Computed values

formula & symmetry & case & theory & ΔH relative to P6222 [meV/atom] \\
\hline
CO2 & P42/mnm & at 9 GPa & optB88-vdW & 663.8 \\
silica & P3121 & 5 GPa & Vashishta (force field) & -40.78 \\
germania & P3121 & 6 GPa & GGA-PBE & -221.3 \\
Mg2Ni & C2/m & 20 GPa & MACE-MPA-0 (machine-learned potential) & 416.3 \\